Calculated properties

gas-phase reaction Cd(OtBu)2 → Cd(OH)(OtBu) + Me2C=CH2 | CCSD(T)//PBE0-D3(BJ) (remark: not checked against measurements) | enthalpy change of the reaction at 298 K 63.7 kJ/mol
gaseous Hacnac, name: 4-methylamino-3-penten-2-one | binary-encounter-Bethe (BEB) theory on Hartree-Fock orbitals with an ωB97M-V threshold | maximum total electron-impact ionization cross section 17.6 Å²
amorphous InZnO_x (In/Zn = 5/1), O atom (neighbours In at 2.03 Å (which has 5 O), In at 2.03 Å (3 O), In at 2.12 Å (5 O); 2.92 Å from the defect) at an O vacancy holding one H (charge +1; as H on metal; the missing O was bonded to 1 In and 2 Zn; nearest metals In at 1.8 Å, Zn at 2.1 Å, Zn at 2.7 Å, In at 3.6 Å and In at 3.6 Å) | r2SCAN ΔSCF (remark: not checked against measurements; a learned potential made the glass; without the cell's charged background, about 0.2 eV higher per unit of positive charge) | ΔE_B(O 1s) with respect to the pristine-film O average 0.52 eV
Ca-substituted anatase TiO2 with 1 Ca on the Ti sublattice and 1 vacancy on the O sublattice per 8 f.u., lowest arrangement found, stress-free, space group Cm, the ideal anatase cell's axes a ≤ b, single domain at 0 K and fixed strain | PBEsol (remark: the same calculation in r2SCAN+rVV10 missed its lab check; the anatase cell is probably only metastable; the cell is polar, so this may be a frozen ferroelectric's response) | mean static dielectric constant ε_0 45.5 | a-axis static dielectric constant 78.6 | b-axis static k value 35.6 | ε_c(0) 22.2